First-principles data

1. triclinic Al2Au2SeS3 in P1: mBEEF (remark: doubtful: it includes the strain energy of another functional's geometry) mixing enthalpy with respect to P2/c AuAlS2 and P2/c AuAlSe2 9.031 meV atom⁻¹
2. monoclinic AlAuSeS in P2: mBEEF (remark: doubtful: it includes the strain energy of another functional's geometry) mixing enthalpy with respect to P2/c AuAlS2 and P2/c AuAlSe2 10.60 meV atom⁻¹